In4SSeTe4 (Cm) | r²SCAN+D3(BJ) | In-site bond length averaged over the 6 nearest neighbours 2.965 Å